Calculated properties

[HSE06] ordered AlSb0.5As0.5 (P-4m2), point defect Mn_i, ordered alloy: d_min(Mn–Al), q = +2 = 2.79 Å, d_min(Mn–Al), q = +1 = 2.65 Å